Computed values

Cu2In3Ga in P-4m2, neutral O interstitial, 24-atom cell by LDA -> density of states within about 0.4 eV of the Fermi level 0.330 states/eV per atom
InAl4P2As3 in Cm, (010) surface, 6.0 Å film by HSE06 -> computed band gap 1.1 eV
Ti-Au-In compound Ti4AuIn3 in #123, (110) surface, 10.4 Å slab by HISS (remark: doubtful: it includes the strain energy of another functional's geometry) -> surface energy 1.5 J/m2
scandium tungsten antimonide (Sc6WSb2) in #189, (10-10) surface, 13.1 Å slab by mBEEF (remark: doubtful: it includes the strain energy of another functional's geometry) -> surface energy 1.0 J/m2
Ca-Pt-Al compound CaPtAl, (10-10)-oriented slab, approximately 12 Å thick, indexed in the ordered unit cell, with Sr on the outermost Ca sites by PBEsol -> work function 2.3 eV
Sc-Pd-Au-Ga compound Sc4PdAu2Ga in #166, In replacing Ga (In_Ga), 1/4 substitution by rev-vdW-DF2 (remark: doubtful: it includes the strain energy of another functional's geometry) -> substitution energy 0.4 eV
Nb3B2 in P4/mbm, Mn substituting for Nb (12-fold site), 8.33% Mn by r2SCAN+rVV10 -> density of states within about 0.4 eV of the Fermi level 0.324 states/eV per atom
aluminum arsenide (AlAs) by DD-RSH-CAM -> computed widest gap near the Fermi level 2.267 eV, computed gap between filled and empty levels 2.267 eV; vs experimental value: band gap 2.16 eV (cubic, indirect)
Ba-Ga-Sn compound Ba5Ga5Sn in #187, Hg replacing Ga (Hg_Ga) (3-fold site), 1/20 substitution by r2SCAN -> density of states within about 0.4 eV of the Fermi level 0.337 states/eV per atom
ruthenium cobalt gallium germanide (RuCoGaGe) in #216, (110) surface, 10.4 Å slab by r2SCAN -> work function 4.8 eV
Cr-Co compound CrCo5 in #12 by PBEsol (remark: doubtful) -> lowest optical phonon at the zone centre (negative if imaginary) 187.6 cm⁻¹
GdCuGe in P63/mmc, Si substituting for Ge, 1 in 8 by PBEsol -> lattice constant a 4.180 Å, lattice constant c 7.479 Å, mean distance from the doped site to its 3 nearest neighbours 2.369 Å, change in volume per atom -0.318 %